DFT results

| Compound | Space group | Case | Method | Directionally averaged hole effective mass (harmonic mean) [m_e] |
|---|---|---|---|---|
| tetragonal AlGa4As5 | #82 | -2.4% biaxial strain in the (001) plane | r2SCAN+rVV10 | 0.152 |
| monoclinic Ti2SnPb3O9 | #8 | - | PBE+rVV10L | 0.586 |